Relaxed structures from a DFT study of interstitial Be at the threading edge (a-type) dislocation in GaN (P63mc)

They can include metastable forms and reference structures, such as a clean host or a free molecule. Learned potentials proposed many of the starting structures, and made any amorphous part.

The defect in the perfect supercell (BeGa336N336, charge +2), relaxed in r2SCAN:
673
Lattice="17.5099 -19.2996 0 20.6935 19.2996 0 0 0 10.3674" pbc="T T T"
Ga 17.494 -17.442 0.016
Ga 19.076 -14.7 0.015
Ga 7.963 -6.443 0.001
Ga 6.38 -3.698 0.012
Ga 9.56 -3.684 0.006
Ga 4.814 -0.968 0.042
Ga 7.983 -0.932 0.022
Ga 11.156 -0.922 0.005
Ga 6.429 1.83 0.042
Ga 9.577 1.838 0.012
Ga 12.747 1.839 0.001
Ga 7.975 4.603 0.008
Ga 11.153 4.599 0.001
Ga 25.47 12.856 0.001
Ga 23.878 15.606 0.009
Ga 3.38 1.724 0.321
N 15.917 -14.704 1.946
N 22.268 -14.723 1.946
N 23.877 -11.952 1.946
N 11.141 -11.947 1.946
N 14.324 -11.947 1.946
N 17.508 -11.948 1.946
N 20.692 -11.947 1.946
N 9.55 -9.191 1.948
N 12.733 -9.19 1.947
N 15.917 -9.19 1.946
N 19.102 -9.19 1.945
N 22.285 -9.191 1.945
N 25.469 -9.192 1.945
N 14.326 -6.433 1.948
N 17.51 -6.433 1.946
N 20.694 -6.433 1.944
N 23.877 -6.433 1.943
N 27.061 -6.434 1.943
N 30.244 -6.433 1.943
N 15.919 -3.676 1.947
N 19.102 -3.676 1.944
N 22.285 -3.676 1.943
N 25.469 -3.676 1.942
N 28.652 -3.676 1.942
N 31.836 -3.676 1.943
N 1.599 -0.895 1.946
N 17.511 -0.918 1.946
N 20.694 -0.919 1.943
N 23.877 -0.919 1.942
N 27.06 -0.919 1.942
N 30.244 -0.919 1.943
N 33.428 -0.919 1.944
N 36.61 -0.918 1.946
N 15.919 1.839 1.947
N 19.102 1.839 1.944
N 22.285 1.839 1.943
N 25.468 1.838 1.942
N 28.651 1.838 1.942
N 31.835 1.839 1.943
N 35.019 1.84 1.945
N 14.327 4.596 1.948
N 17.51 4.596 1.945
N 20.694 4.596 1.944
N 23.876 4.596 1.943
N 27.059 4.596 1.943
N 30.243 4.596 1.944
N 33.426 4.596 1.945
N 9.55 7.351 1.949
N 12.735 7.352 1.947
N 15.918 7.353 1.945
N 19.102 7.353 1.944
N 22.285 7.353 1.944
N 25.468 7.353 1.945
N 28.651 7.353 1.945
N 11.143 10.109 1.945
N 14.326 10.11 1.944
N 17.51 10.11 1.944
N 20.694 10.11 1.946
N 23.877 10.11 1.947
N 27.06 10.109 1.948
N 15.918 12.867 1.944
N 19.103 12.868 1.945
N 22.286 12.868 1.949
N 17.51 15.624 1.945
N 20.697 15.626 1.946
N 17.522 -17.466 1.961
N 19.111 -14.713 1.961
N 7.959 -6.434 1.954
N 11.143 -6.433 1.951
N 6.369 -3.679 1.965
N 9.552 -3.677 1.958
N 12.735 -3.676 1.952
N 4.785 -0.915 1.994
N 7.962 -0.921 1.974
N 11.145 -0.919 1.958
N 14.328 -0.919 1.95
N 6.368 1.828 1.994
N 9.555 1.838 1.965
N 12.737 1.839 1.953
N 7.957 4.593 1.958
N 11.143 4.595 1.953
N 25.469 12.867 1.954
N 23.878 15.627 1.958
N 3.203 1.827 2.144
Ga 14.312 -15.62 2.585
Ga 17.494 -15.615 2.589
Ga 12.727 -12.863 2.584
Ga 15.909 -12.857 2.586
Ga 22.288 -12.851 2.575
Ga 19.097 -12.844 2.583
Ga 11.14 -10.108 2.586
Ga 14.322 -10.103 2.585
Ga 17.507 -10.097 2.584
Ga 20.694 -10.095 2.585
Ga 23.88 -10.1 2.583
Ga 27.064 -10.105 2.585
Ga 9.553 -7.356 2.59
Ga 12.735 -7.351 2.587
Ga 28.653 -7.351 2.583
Ga 15.918 -7.346 2.585
Ga 19.102 -7.344 2.584
Ga 22.287 -7.344 2.583
Ga 25.47 -7.347 2.582
Ga 4.78 -4.606 2.598
Ga 7.968 -4.604 2.598
Ga 11.149 -4.598 2.592
Ga 14.33 -4.594 2.587
Ga 17.512 -4.591 2.584
Ga 20.695 -4.59 2.582
Ga 23.877 -4.591 2.582
Ga 27.059 -4.593 2.581
Ga 30.241 -4.596 2.582
Ga 3.191 -1.85 2.6
Ga 6.387 -1.856 2.618
Ga 9.565 -1.845 2.603
Ga 12.743 -1.84 2.592
Ga 15.923 -1.837 2.586
Ga 19.104 -1.836 2.583
Ga 22.285 -1.836 2.581
Ga 25.467 -1.837 2.581
Ga 28.648 -1.838 2.581
Ga 31.828 -1.841 2.582
Ga 35.007 -1.845 2.584
Ga 7.986 0.912 2.618
Ga 11.157 0.917 2.598
Ga 14.334 0.919 2.589
Ga 17.514 0.92 2.585
Ga 20.694 0.92 2.582
Ga 23.876 0.92 2.581
Ga 27.057 0.919 2.581
Ga 30.236 0.918 2.582
Ga 33.415 0.916 2.583
Ga 36.589 0.913 2.583
Ga 6.382 3.676 2.6
Ga 9.563 3.678 2.598
Ga 12.743 3.677 2.59
Ga 15.923 3.677 2.586
Ga 19.103 3.676 2.583
Ga 22.285 3.676 2.582
Ga 25.466 3.675 2.582
Ga 28.647 3.676 2.582
Ga 31.827 3.676 2.583
Ga 7.967 6.439 2.591
Ga 11.149 6.436 2.589
Ga 14.33 6.434 2.586
Ga 17.512 6.433 2.583
Ga 20.693 6.432 2.583
Ga 23.876 6.431 2.583
Ga 27.058 6.432 2.583
Ga 30.239 6.433 2.584
Ga 12.737 9.192 2.584
Ga 15.918 9.189 2.583
Ga 19.101 9.188 2.583
Ga 22.284 9.186 2.584
Ga 25.468 9.186 2.586
Ga 28.651 9.188 2.586
Ga 14.325 11.946 2.583
Ga 17.507 11.944 2.583
Ga 20.691 11.942 2.585
Ga 23.877 11.94 2.589
Ga 27.063 11.941 2.591
Ga 15.912 14.7 2.583
Ga 19.095 14.698 2.583
Ga 22.284 14.695 2.591
Ga 20.681 17.452 2.575
Ga 20.692 -15.586 2.66
Ga 1.558 0.902 2.661
Ga 4.835 0.885 2.713
N 14.321 -15.623 4.538
N 17.501 -15.618 4.541
N 12.732 -12.865 4.537
N 15.915 -12.862 4.538
N 19.098 -12.852 4.535
N 22.288 -12.853 4.528
N 11.142 -10.108 4.538
N 14.325 -10.106 4.538
N 17.508 -10.102 4.537
N 20.694 -10.105 4.538
N 23.879 -10.103 4.535
N 27.061 -10.108 4.538
N 9.551 -7.352 4.543
N 12.734 -7.351 4.54
N 28.652 -7.352 4.535
N 15.918 -7.349 4.538
N 19.102 -7.349 4.537
N 22.285 -7.35 4.536
N 25.469 -7.35 4.535
N 11.143 -4.594 4.545
N 14.327 -4.593 4.54
N 17.51 -4.593 4.537
N 20.694 -4.594 4.535
N 23.877 -4.594 4.535
N 27.06 -4.594 4.534
N 30.243 -4.595 4.535
N 12.735 -1.837 4.545
N 15.919 -1.837 4.539
N 19.102 -1.837 4.536
N 22.285 -1.837 4.534
N 25.468 -1.838 4.534
N 28.651 -1.838 4.534
N 31.833 -1.839 4.535
N 35.016 -1.84 4.537
N 14.327 0.919 4.542
N 17.511 0.919 4.537
N 20.694 0.92 4.535
N 23.876 0.919 4.534
N 27.059 0.919 4.534
N 30.241 0.918 4.534
N 33.42 0.917 4.535
N 36.597 0.915 4.534
N 12.736 3.676 4.543
N 15.919 3.676 4.538
N 19.102 3.676 4.536
N 22.285 3.676 4.535
N 25.468 3.676 4.535
N 28.65 3.676 4.535
N 31.833 3.676 4.536
N 7.96 6.434 4.544
N 11.144 6.433 4.542
N 14.327 6.433 4.538
N 17.51 6.433 4.537
N 20.693 6.433 4.536
N 23.877 6.433 4.536
N 27.06 6.433 4.536
N 30.243 6.434 4.537
N 12.734 9.19 4.537
N 15.917 9.19 4.536
N 19.101 9.19 4.536
N 22.285 9.19 4.537
N 25.469 9.19 4.539
N 28.652 9.19 4.539
N 14.325 11.947 4.535
N 17.508 11.946 4.536
N 20.693 11.947 4.538
N 23.878 11.947 4.542
N 27.062 11.947 4.543
N 15.916 14.703 4.535
N 19.097 14.7 4.535
N 22.285 14.703 4.544
N 20.683 17.453 4.528
N 20.693 -15.609 4.617
N 4.778 -4.597 4.551
N 7.96 -4.594 4.551
N 3.191 -1.844 4.552
N 6.365 -1.835 4.571
N 9.551 -1.837 4.555
N 1.579 0.912 4.617
N 7.956 0.92 4.571
N 11.143 0.919 4.551
N 6.376 3.673 4.552
N 9.555 3.675 4.55
N 4.765 0.925 4.652
Ga 17.46 -17.448 5.165
Ga 15.893 -14.69 5.175
Ga 19.066 -14.668 5.165
Ga 22.331 -14.668 5.156
Ga 11.135 -11.945 5.176
Ga 14.314 -11.938 5.176
Ga 17.497 -11.927 5.175
Ga 20.695 -11.93 5.173
Ga 23.891 -11.928 5.173
Ga 9.548 -9.192 5.179
Ga 12.73 -9.186 5.178
Ga 15.912 -9.18 5.176
Ga 19.1 -9.179 5.176
Ga 22.289 -9.179 5.175
Ga 25.476 -9.181 5.175
Ga 7.961 -6.439 5.184
Ga 11.143 -6.434 5.181
Ga 14.325 -6.429 5.178
Ga 17.509 -6.427 5.176
Ga 20.694 -6.426 5.175
Ga 23.879 -6.427 5.174
Ga 27.062 -6.429 5.174
Ga 30.244 -6.433 5.174
Ga 6.372 -3.688 5.194
Ga 9.557 -3.68 5.189
Ga 12.738 -3.676 5.182
Ga 15.92 -3.673 5.178
Ga 19.103 -3.672 5.175
Ga 22.286 -3.672 5.174
Ga 25.468 -3.673 5.173
Ga 28.65 -3.675 5.173
Ga 31.831 -3.679 5.174
Ga 1.583 -0.976 5.156
Ga 4.779 -0.942 5.225
Ga 7.97 -0.925 5.203
Ga 11.151 -0.92 5.189
Ga 14.332 -0.918 5.181
Ga 17.513 -0.917 5.176
Ga 20.694 -0.917 5.174
Ga 23.876 -0.917 5.173
Ga 27.057 -0.918 5.173
Ga 30.237 -0.92 5.173
Ga 33.416 -0.922 5.174
Ga 36.597 -0.928 5.173
Ga 3.165 1.849 5.216
Ga 6.39 1.847 5.225
Ga 9.565 1.84 5.194
Ga 12.743 1.839 5.184
Ga 15.923 1.839 5.178
Ga 19.104 1.839 5.175
Ga 22.285 1.838 5.173
Ga 25.466 1.838 5.173
Ga 28.645 1.838 5.173
Ga 31.823 1.839 5.174
Ga 34.995 1.839 5.174
Ga 7.981 4.604 5.187
Ga 11.155 4.599 5.184
Ga 14.333 4.596 5.179
Ga 17.513 4.595 5.176
Ga 20.694 4.594 5.174
Ga 23.875 4.594 5.174
Ga 27.056 4.595 5.174
Ga 30.236 4.596 5.174
Ga 33.413 4.6 5.175
Ga 19.102 7.35 5.175
Ga 22.285 7.349 5.175
Ga 25.467 7.349 5.176
Ga 9.562 7.359 5.179
Ga 12.741 7.355 5.178
Ga 15.921 7.352 5.176
Ga 28.648 7.351 5.176
Ga 11.147 10.113 5.176
Ga 14.328 10.109 5.175
Ga 17.509 10.105 5.175
Ga 20.692 10.103 5.176
Ga 23.876 10.102 5.178
Ga 27.06 10.104 5.179
Ga 15.915 12.862 5.174
Ga 19.097 12.856 5.175
Ga 22.284 12.854 5.18
Ga 25.471 12.854 5.184
Ga 17.502 15.615 5.175
Ga 20.684 15.602 5.173
Ga 23.88 15.601 5.187
N 17.459 -17.455 7.125
N 15.91 -14.7 7.129
N 19.07 -14.663 7.125
N 22.363 -14.647 7.115
N 11.139 -11.946 7.129
N 14.321 -11.944 7.129
N 17.498 -11.933 7.13
N 20.695 -11.944 7.131
N 23.894 -11.928 7.129
N 9.549 -9.19 7.132
N 12.732 -9.188 7.13
N 15.913 -9.184 7.129
N 19.1 -9.187 7.129
N 22.287 -9.187 7.129
N 25.475 -9.183 7.128
N 7.958 -6.433 7.137
N 11.141 -6.432 7.134
N 14.324 -6.431 7.131
N 17.509 -6.431 7.129
N 20.694 -6.432 7.128
N 23.878 -6.432 7.127
N 27.062 -6.431 7.127
N 30.245 -6.433 7.127
N 6.365 -3.674 7.148
N 9.55 -3.675 7.142
N 12.734 -3.675 7.135
N 15.918 -3.675 7.131
N 19.102 -3.675 7.128
N 22.285 -3.675 7.127
N 25.469 -3.675 7.126
N 28.652 -3.675 7.126
N 31.835 -3.676 7.127
N 1.581 -1.015 7.115
N 11.142 -0.918 7.142
N 14.327 -0.918 7.134
N 17.51 -0.918 7.129
N 20.694 -0.918 7.127
N 23.877 -0.918 7.126
N 27.06 -0.919 7.126
N 30.242 -0.919 7.127
N 33.424 -0.919 7.128
N 36.609 -0.921 7.131
N 9.549 1.839 7.148
N 12.735 1.838 7.137
N 15.919 1.839 7.131
N 19.102 1.839 7.128
N 22.285 1.838 7.126
N 25.468 1.839 7.126
N 28.649 1.839 7.126
N 31.828 1.84 7.127
N 35.002 1.841 7.129
N 7.97 4.597 7.142
N 11.148 4.596 7.137
N 14.328 4.596 7.132
N 17.511 4.595 7.129
N 20.694 4.595 7.127
N 23.876 4.595 7.127
N 27.059 4.596 7.127
N 30.241 4.596 7.127
N 33.422 4.598 7.128
N 9.556 7.354 7.132
N 12.737 7.353 7.131
N 15.919 7.352 7.129
N 19.102 7.352 7.128
N 22.285 7.352 7.128
N 25.468 7.352 7.128
N 28.651 7.352 7.129
N 11.145 10.11 7.129
N 14.327 10.109 7.128
N 17.509 10.107 7.128
N 20.694 10.107 7.129
N 23.877 10.108 7.131
N 27.06 10.108 7.132
N 15.917 12.865 7.128
N 19.099 12.858 7.129
N 22.286 12.861 7.133
N 25.47 12.862 7.137
N 17.508 15.62 7.128
N 20.686 15.6 7.129
N 23.881 15.613 7.142
N 4.764 -0.909 7.178
N 7.956 -0.917 7.156
N 6.353 1.843 7.178
N 3.099 1.887 7.296
Ga 20.744 -15.397 7.607
Ga 1.422 0.762 7.607
Ga 14.305 -15.619 7.768
Ga 17.477 -15.605 7.772
Ga 12.724 -12.862 7.768
Ga 15.904 -12.851 7.769
Ga 19.082 -12.812 7.777
Ga 22.312 -12.801 7.775
Ga 11.139 -10.108 7.769
Ga 14.32 -10.101 7.769
Ga 17.502 -10.088 7.769
Ga 20.694 -10.088 7.767
Ga 23.888 -10.086 7.769
Ga 27.067 -10.102 7.769
Ga 9.553 -7.355 7.773
Ga 12.734 -7.35 7.771
Ga 15.916 -7.343 7.769
Ga 19.102 -7.341 7.768
Ga 22.287 -7.341 7.767
Ga 25.472 -7.342 7.767
Ga 28.653 -7.35 7.766
Ga 4.783 -4.612 7.782
Ga 7.966 -4.602 7.781
Ga 11.148 -4.597 7.776
Ga 14.329 -4.592 7.771
Ga 17.512 -4.59 7.768
Ga 20.694 -4.589 7.766
Ga 23.877 -4.59 7.765
Ga 27.06 -4.592 7.765
Ga 30.24 -4.596 7.766
Ga 3.2 -1.876 7.798
Ga 6.383 -1.851 7.797
Ga 9.562 -1.843 7.785
Ga 12.742 -1.839 7.776
Ga 15.922 -1.836 7.77
Ga 19.104 -1.835 7.767
Ga 22.285 -1.835 7.765
Ga 25.467 -1.836 7.765
Ga 28.647 -1.838 7.765
Ga 31.826 -1.842 7.766
Ga 35.001 -1.849 7.766
Ga 4.801 0.905 7.828
Ga 7.978 0.913 7.796
Ga 11.154 0.917 7.78
Ga 14.333 0.919 7.772
Ga 17.513 0.92 7.768
Ga 20.694 0.92 7.766
Ga 23.875 0.92 7.765
Ga 27.055 0.919 7.765
Ga 30.233 0.918 7.766
Ga 33.404 0.916 7.768
Ga 36.555 0.909 7.777
Ga 6.409 3.681 7.798
Ga 9.57 3.679 7.782
Ga 12.745 3.677 7.774
Ga 15.923 3.676 7.769
Ga 19.103 3.676 7.767
Ga 22.285 3.675 7.766
Ga 25.466 3.675 7.765
Ga 28.646 3.676 7.766
Ga 31.824 3.677 7.767
Ga 7.974 6.444 7.773
Ga 11.152 6.437 7.773
Ga 14.331 6.434 7.769
Ga 17.512 6.432 7.767
Ga 20.694 6.431 7.767
Ga 23.876 6.431 7.767
Ga 27.058 6.432 7.767
Ga 30.238 6.434 7.768
Ga 12.737 9.192 7.768
Ga 15.918 9.188 7.767
Ga 19.101 9.186 7.767
Ga 22.284 9.185 7.768
Ga 25.468 9.186 7.769
Ga 28.651 9.188 7.77
Ga 14.324 11.946 7.766
Ga 17.504 11.939 7.768
Ga 20.691 11.938 7.769
Ga 23.878 11.938 7.773
Ga 27.064 11.94 7.775
Ga 15.91 14.699 7.766
Ga 19.087 14.684 7.769
Ga 22.283 14.686 7.773
Ga 20.649 17.406 7.775
Be 2.519 2.222 8.838
N 20.637 -15.763 9.666
N 14.324 -15.624 9.72
N 17.505 -15.621 9.725
N 12.734 -12.866 9.721
N 15.917 -12.865 9.721
N 19.108 -12.884 9.728
N 22.27 -12.896 9.725
N 11.143 -10.109 9.722
N 14.327 -10.108 9.722
N 17.512 -10.113 9.722
N 20.694 -10.114 9.72
N 23.872 -10.118 9.722
N 27.059 -10.111 9.722
N 9.553 -7.354 9.726
N 12.736 -7.352 9.724
N 15.92 -7.353 9.722
N 19.103 -7.353 9.72
N 22.285 -7.354 9.72
N 25.467 -7.355 9.72
N 28.652 -7.353 9.719
N 4.777 -4.593 9.735
N 7.965 -4.6 9.733
N 11.146 -4.596 9.729
N 14.328 -4.595 9.724
N 17.511 -4.595 9.721
N 20.694 -4.595 9.719
N 23.877 -4.596 9.718
N 27.06 -4.596 9.718
N 30.244 -4.595 9.719
N 6.385 -1.85 9.748
N 3.196 -1.826 9.747
N 9.558 -1.842 9.738
N 12.738 -1.839 9.729
N 15.92 -1.838 9.723
N 19.103 -1.838 9.72
N 22.285 -1.838 9.718
N 25.469 -1.838 9.718
N 28.652 -1.838 9.718
N 31.837 -1.838 9.719
N 35.024 -1.835 9.719
N 7.979 0.911 9.748
N 11.15 0.917 9.733
N 14.33 0.919 9.725
N 17.511 0.919 9.721
N 20.694 0.919 9.719
N 23.877 0.919 9.718
N 27.06 0.919 9.718
N 30.244 0.919 9.719
N 33.431 0.919 9.72
N 36.63 0.923 9.728
N 1.685 1.038 9.667
N 6.363 3.66 9.747
N 9.55 3.674 9.735
N 12.735 3.676 9.727
N 15.919 3.677 9.722
N 19.102 3.676 9.72
N 22.285 3.676 9.719
N 25.468 3.676 9.718
N 28.651 3.676 9.719
N 31.834 3.676 9.72
N 7.956 6.429 9.726
N 11.142 6.433 9.726
N 14.326 6.434 9.723
N 17.51 6.434 9.72
N 20.693 6.434 9.72
N 23.877 6.434 9.72
N 27.06 6.433 9.72
N 30.244 6.433 9.72
N 12.734 9.19 9.721
N 15.918 9.191 9.72
N 19.102 9.191 9.72
N 22.285 9.191 9.721
N 25.468 9.191 9.722
N 28.652 9.19 9.723
N 14.326 11.948 9.719
N 20.694 11.95 9.722
N 23.877 11.949 9.726
N 27.061 11.948 9.728
N 17.511 11.95 9.721
N 15.919 14.706 9.719
N 19.107 14.713 9.722
N 22.287 14.71 9.726
N 20.712 17.49 9.725
N 4.823 0.892 9.791
Ga 15.893 -14.691 10.363
Ga 22.294 -14.721 10.36
Ga 11.136 -11.946 10.36
Ga 14.316 -11.939 10.361
Ga 17.501 -11.94 10.363
Ga 20.691 -11.937 10.365
Ga 23.883 -11.947 10.364
Ga 9.549 -9.193 10.362
Ga 12.731 -9.188 10.361
Ga 15.915 -9.185 10.361
Ga 19.101 -9.183 10.361
Ga 22.287 -9.184 10.36
Ga 25.472 -9.188 10.36
Ga 11.145 -6.436 10.365
Ga 14.327 -6.431 10.362
Ga 17.51 -6.429 10.36
Ga 20.695 -6.428 10.359
Ga 23.878 -6.429 10.358
Ga 27.061 -6.431 10.358
Ga 30.244 -6.433 10.358
Ga 12.74 -3.677 10.366
Ga 15.921 -3.674 10.362
Ga 19.104 -3.673 10.359
Ga 22.286 -3.673 10.357
Ga 25.468 -3.674 10.357
Ga 28.65 -3.676 10.357
Ga 31.832 -3.678 10.358
Ga 1.61 -0.918 10.36
Ga 14.334 -0.919 10.365
Ga 17.514 -0.917 10.36
Ga 20.695 -0.917 10.358
Ga 23.876 -0.918 10.357
Ga 27.058 -0.919 10.356
Ga 30.239 -0.92 10.357
Ga 33.42 -0.921 10.359
Ga 36.601 -0.922 10.365
Ga 15.924 1.839 10.362
Ga 19.104 1.839 10.359
Ga 22.285 1.839 10.357
Ga 25.466 1.838 10.357
Ga 28.647 1.838 10.357
Ga 31.828 1.839 10.359
Ga 35.008 1.842 10.362
Ga 14.333 4.597 10.363
Ga 17.513 4.596 10.359
Ga 20.694 4.595 10.358
Ga 23.875 4.594 10.358
Ga 27.057 4.594 10.358
Ga 30.237 4.596 10.358
Ga 33.415 4.599 10.36
Ga 22.285 7.35 10.359
Ga 25.467 7.35 10.359
Ga 9.558 7.357 10.364
Ga 12.74 7.354 10.362
Ga 15.921 7.353 10.36
Ga 19.102 7.351 10.359
Ga 28.648 7.351 10.36
Ga 11.146 10.112 10.36
Ga 14.328 10.109 10.359
Ga 17.51 10.107 10.359
Ga 20.693 10.105 10.36
Ga 23.876 10.104 10.362
Ga 27.06 10.104 10.363
Ga 15.916 12.864 10.359
Ga 19.101 12.863 10.36
Ga 22.284 12.858 10.364
Ga 17.505 15.619 10.36
Ga 20.696 15.618 10.364
